First-principles data

Ag1 Ca10 Cu1 [I4/mmm]; BLYP; density of states within about 0.4 eV of the Fermi level 1.130 states/eV per atom
Mo4 Sc1 Ti1 [F-43m]; r2SCAN; density of states within about 0.2 eV of the Fermi level 0.750 states/eV per atom; Drude plasma energy (mean over directions) 5.019 eV; resistivity times mean free path, ρλ (mean over directions) 10.12 10⁻¹⁶ Ω m²
Mn3 Pb1 [P63/mmc]; PBEsol; bulk modulus 133 GPa
N1 Zn1 Zr2 [Cmcm]; PBEsol; formation energy -1.15 eV/atom
WPd3 [I4/mmm], at 5 GPa; HSE06 (remark: without LO-TO splitting); highest zone-center phonon frequency 242 cm-1
Al1 Co1 Ge1 [P4/nmm], +1% biaxial strain parallel to (110); r2SCAN+rVV10; net magnetic moment 0.19 μB/atom
ordered Mg0.5Cd0.5Se0.5Te0.5 [R3m], external pressure of 2 GPa; SCAN; calculated band gap 1.48 eV
ordered Ga0.5Al0.5P0.75Sb0.25 [R3m], under +6.75% shear between [0001] and [1-100]; PBEsol (remark: doubtful: differences from other cells or methods may come from unequal k-meshes, smearings or other settings; without LO-TO splitting); highest zone-center phonon frequency 432 cm-1
Au2SbAsS4 [P1], -2% biaxial strain in the (010) plane; r2SCAN; volume 25.8 Å³/atom
Cu3 P1 S4 [P-43m]; PET-OMAD-S (machine-learned potential); longitudinal speed of sound in a polycrystal 5.657 km/s; transverse speed of sound in a polycrystal 2.781 km/s; elastic Debye temperature 363.4 K
Al1 Zn7 [P-6m2]; HSE06; density of states within about 0.2 eV of the Fermi level 0.151 states/eV per atom
Ba2 Pd1 Sr3 [Immm]; HSE06; bulk modulus 13 GPa
Ba2 Bi1 O6 Sc1 [R-3], +1% biaxial strain parallel to (0001); mBEEF; energy relative to the unstrained cell 2.138 meV/atom; mean in-plane stress, positive in tension 2.529 GPa
Ca1 O6 Sc2 Ti1 [R3]; r2SCAN; density 3.839 g/cm³; mean distance to the nearest neighbour 2.017 Å; lattice constant a 5.357 Å; lattice constant c 14.30 Å; mean distance from the Sc site to its 6 nearest neighbours 2.122 Å
ordered AlAs0.8Sb0.2 [R3m]; PET-MAD-S 1.6 (machine-learned potential); volume 24.2 Å³/atom
F1 I2 La1 [P63/mmc]; HSE06+D3 (remark: without LO-TO splitting); highest zone-center phonon frequency 256 cm-1
RuGa2Al6 [P-62m]; r2SCAN-L; formation energy -0.18 eV/atom
As5 Ga4 In2 P1 [Pmm2]; HSE06; volume 24.2 Å³/atom
In1 O2 Ta1 [R-3m]; HISS; lowest optical phonon at the zone centre (negative if imaginary) 41.89 cm⁻¹
VNO [P21/c]; WC; calculated band gap 0.47 eV
Cr5 Ti1 [C2/m], -2.4% biaxial strain parallel to (010); WC; volume 11.6 Å³/atom
LiYOSe [R3m]; PBEsol; formation energy -2.25 eV/atom
Ag2 B1 In1 S4 [I-4], constrained to the Ag2GaBS4 lattice; MVS; calculated smallest direct gap 2.509 eV
Cu4 Ni1 Sn1 [F-43m], constrained to the AuCu4Sn lattice; r2SCAN; density of states within about 0.2 eV of the Fermi level 0.597 states/eV per atom
NiZrO3 [R-3], +1.5% biaxial strain in the (10-10) plane; PBEsol; volume 11.3 Å³/atom
SrBi2ZrO6 [R3], at 4 GPa; r2SCANh; calculated band gap 4.13 eV
Ca1 Mg1 O6 Sn2 [Imm2]; SevenNet-0+D3(BJ) (machine-learned potential); formation energy -2.24 eV/atom
Ac1 Hg1 I1 O6 [P312], +3% biaxial strain in (0001), no Poisson relaxation; r2SCAN+D3(BJ); calculated smallest direct gap 1.863 eV
Cu1 Na1 Se1 [Cmcm], external pressure of 8 GPa; r2SCAN; static dielectric constant 10.2
ordered Ge0.25Si0.75 [Pmmn]; LDA; volume 20.3 Å³/atom
3C-AlN, under +3.38% shear between [110] and [001]; r2SCAN; mean distance to the nearest neighbour 1.878 Å; shortest distance from N to its first shell of neighbours 1.878 Å; longest distance from N to its first shell of neighbours 1.906 Å
RbO [Immm]; LDA; volume 20.3 Å³/atom